Simulation summary

## Al3Ga3NP3As2 [Pm]
PBE0 results
remark: doubtful: it includes the strain energy of another functional's geometry
alloy formation enthalpy from the Pm parent compounds Ga6NP3As2 and Al6NP3As2: 12.49 meV per atom